{"compound": "one Hf solute atom at a substitutional site 1.7 Å under the FM Ni(100) surface", "method": "BEEF-vdW on rescaled rev-vdW-DF2 geometries", "remark": "the same calculation in rev-vdW-DF2 missed its lab check on pure metals", "substitution energy (Hf taken from solid Hf, Ni returned to ferromagnetic solid Ni) [eV]": -1.37, "segregation energy (from the like site 5.2 Å deep, negative if this site is favored) [eV]": -0.16}
{"compound": "Ru_Ti defect at a depth of 1.0 Å in Si-terminated C49-TiSi₂(021)", "system": "axes a < c < b", "method": "BEEF-vdW on rescaled rev-vdW-DF2 geometries", "remark": "the same calculation in rev-vdW-DF2 missed its lab check on pure metals; the real surface would probably be partly covered by its own adatoms", "substitution energy (Ru taken from solid Ru, Ti returned to solid Ti) [eV]": 0.37, "segregation energy (from the like site 4.5 Å deep, negative if this site is favored) [eV]": -1.29}
{"compound": "Ge in place of one Ti atom 0.2 Å below the Si/Ti-terminated Ti5Si3(0001) surface", "method": "RPBE on rescaled rev-vdW-DF2 geometries", "remark": "the same calculation in rev-vdW-DF2 missed its lab check on pure metals; a whole plane shifted sideways, so it may depend on the slab's size", "substitution energy (Ge taken from solid Ge, Ti returned to solid Ti) [eV]": 0.34, "segregation energy (from the like site 5.1 Å deep, negative if this site is favored) [eV]": -2.07}
{"compound": "substitutional Rh on one Al site 4.0 Å below the Al-terminated Al₃Ti(110) surface", "system": "Rh does not stay on-site when relaxed", "method": "r2SCAN+rVV10 on rescaled rev-vdW-DF2 geometries", "remark": "the same calculation in rev-vdW-DF2 missed its lab check on pure metals", "substitution energy (Rh taken from solid Rh, Al returned to solid Al) [eV]": 0.48}
{"compound": "substitutional Br at the Ru site 4.2 Å below the Al/Ru-terminated RuAl(110) surface", "method": "rev-vdW-DF2", "remark": "this method missed its lab check on pure metals", "substitution energy (Br taken from gaseous HBr minus ½ H2, Ru returned to solid Ru) [eV]": 3.36}
{"compound": "substitutional Ir at the Rh site 4.3 Å below the Al/Rh-terminated RhAl(110) surface", "method": "rev-vdW-DF2", "remark": "this method missed its lab check on pure metals; run without spin, though it may be magnetic", "substitution energy (Ir taken from solid Ir, Rh returned to solid Rh) [eV]": 0.25}
{"compound": "H in place of one Mo atom 2.3 Å below the stepped Mo(321) surface", "system": "H sits at the side of the vacancy, whose formation is included", "method": "rev-vdW-DF2", "remark": "this method missed its lab check on pure metals; metastable, as a structure with a displaced host atom lies over 1 eV lower", "substitution energy (H taken from gaseous ½ H2, Mo returned to solid Mo) [eV]": 2.56, "segregation energy (from the like site 4.0 Å deep, negative if this site is favored) [eV]": 0.05}
{"compound": "substitutional Rh at the Ti site 5.1 Å below the Si/Ti-terminated TiSi(210) surface", "system": "a > c > b", "method": "r2SCAN+rVV10 on rescaled rev-vdW-DF2 geometries", "remark": "the same calculation in rev-vdW-DF2 missed its lab check on pure metals", "substitution energy (Rh taken from solid Rh, Ti returned to solid Ti) [eV]": 1.31}
{"compound": "substitutional Zr at the Co site 2.1 Å below the Al/Co-terminated CoAl(110) surface", "method": "rev-vdW-DF2", "remark": "this method missed its lab check on pure metals", "substitution energy (Zr taken from solid Zr, Co returned to ferromagnetic solid Co) [eV]": 1.16, "segregation energy (from the like site 4.1 Å deep, negative if this site is favored) [eV]": -1.60}
{"compound": "Rh in place of one Nb atom 0.7 Å below the Si-terminated NbSi2(10-12) surface", "method": "RPBE on rescaled rev-vdW-DF2 geometries", "remark": "the same calculation in rev-vdW-DF2 missed its lab check on pure metals", "substitution energy (Rh taken from solid Rh, Nb returned to solid Nb) [eV]": -0.33, "segregation energy (from the like site 4.1 Å deep, negative if this site is favored) [eV]": -1.15}
{"compound": "tin replacing one molybdenum atom 1.2 Å beneath the silicon-terminated (101̄1) face of hexagonal MoSi₂", "system": "Sn does not stay on-site when relaxed", "method": "RPBE on rescaled rev-vdW-DF2 geometries", "remark": "the same calculation in rev-vdW-DF2 missed its lab check on pure metals", "substitution energy (Sn taken from solid α-Sn, Mo returned to solid Mo) [eV]": 1.78, "segregation energy (from the like site 4.6 Å deep, negative if this site is favored) [eV]": -3.47}
{"compound": "single Nb-for-Ir substitution 0.6 Å under the terminating Si plane of IrSi(011)", "system": "lattice constants ordered b < a < c", "method": "RPBE on rescaled rev-vdW-DF2 geometries", "remark": "the same calculation in rev-vdW-DF2 missed its lab check on pure metals", "substitution energy (Nb taken from solid Nb, Ir returned to solid Ir) [eV]": 1.15, "segregation energy (from the like site 3.5 Å deep, negative if this site is favored) [eV]": 0.42}
{"compound": "Mo in place of one Ni atom 4.3 Å below the Al-terminated NiAl(100) surface", "method": "rev-vdW-DF2", "remark": "this method missed its lab check on pure metals; the clean slab may be magnetic", "substitution energy (Mo taken from solid Mo, Ni returned to ferromagnetic solid Ni) [eV]": 1.91}
{"compound": "stepped Rh(211) with one Rh atom at a depth of 4.5 Å replaced by Ir", "method": "r2SCAN+rVV10 on rescaled rev-vdW-DF2 geometries", "remark": "the same calculation in rev-vdW-DF2 missed its lab check on pure metals; the slab may have a lower magnetic state", "substitution energy (Ir taken from solid Ir, Rh returned to solid Rh) [eV]": -0.08}